Calculated properties

According to DFT (PBEsol), a 2D slab of BiSb₃Se₃Te₃ has a lattice parameter along the a axis of 4.139 Å, a unit-cell edge length b of 7.174 Å, a nearest-neighbor distance averaged over all atoms of 2.896 Å, a thickness d from the bottommost to the topmost atom of 7.131 Å, a minimum first-shell distance around Bi of 2.871 Å and a d_max from Bi to its first coordination shell of 3.067 Å.
At the DFT (PBE) level, Ga₄PAs₂Sb [Amm2] (+2% uniaxial strain along [010]) shows a d_max from Sb to its first coordination shell of 2.642 Å and a mean strain normal to the load axis of -0.446 %.
According to PET-OMat-S (machine-learned potential), Ni₂Ir₂SiGe₃ [Pm] has a polycrystalline shear modulus in the Voigt-Reuss-Hill approximation of 64.22 GPa and a Young's modulus (Voigt–Reuss–Hill average) of 169.7 GPa.
According to DFT-LDA, layered MnLi₂O₃ [C2/m] (-3% biaxial strain in the (001) plane) has a total magnetic moment per atom of 0.00 μ_B/atom.